Computed values

[r2SCAN] orthorhombic RbAu2PSe4 (010) (space group I222, no. 23), 8.0 Å film: surface formation energy = 0.11 J m-2
[PBEsol] Sc3SiN, film with its surfaces parallel to the (100) planes, about 9 Å thick (on the ordered crystal's own axes), with Lu for the outermost Sc: WF = 2.81 eV
[HSE06] rhombohedral Ba2Mg3Ag (space group R-3m, no. 166): density of electronic states g(E) within roughly 0.4 eV on either side of the Fermi level = 0.761 states/eV per atom
[optB88-vdW] tetragonal LaAu2GaSn (100) (space group P4/nmm, no. 129), 4.5 Å film: calculated band gap = 0.00 eV
[r²SCAN+rVV10] monoclinic MoSn4S10 (space group C2/m, no. 12), two-dimensional (2D) nanosheet, 1 layer (remark: doubtful: the cells may differ in a second way, such as a distortion that only some of them made, so their differences needn't come from the stated change): WF = 6.39 eV
[MACE-MPA-0 (machine-learned potential)] Sc2PAs (space group R-3m), (11-20) surface, 5.6 Å film: surface formation energy = 1.46 J m-2
[PET-OMat-S (machine-learned potential)] tetragonal CaPd4In2 (space group I4/mcm, no. 140): average volume per atom = 20.3 Å^3/atom
[v2-sregTM] rhombohedral V5Al2C3 (space group R-3m, no. 166), neutral C vacancy (site 1 of 2), 40-atom cell: density of electronic states g(E) within roughly 0.4 eV on either side of the Fermi level = 0.556 states/eV per atom